Formula	Case	Theory	Remark	Shortest adsorbate–surface H–O distance (H of the adsorbate, O of the surface) [Å]	Vertical distance of the precursor's Ru above the undisturbed layer's highest heavy atom [Å]	q_Bader of the adsorbed molecule [e]
a-SiO₂ slab with 4.1 surface OH per nm²	tricarbonyl(trimethylenemethane)ruthenium adsorbed on a full inhibitor layer of trimethoxy(propyl)silane (bound by Si(nPr)(OMe)3 + H* → SiC5H13O2* + CH4O; 2.8 per nm²), less one molecule per cell,, 1.45 nm² of surface per supercell	r2SCAN+rVV10	one patch of a glass that a learned potential made; the slab has a lower form	2.30	-0.2	-0.01